DFT results

orthorhombic In$_2$AlAs$_2$Sb (space group Imm2, no. 44), -1.2% (010) biaxial strain / GGA-PBEsol / ΔE vs. the undeformed cell 2.951 meV per atom / ⟨σ$_∥$⟩ (tension positive) -1.294 GPa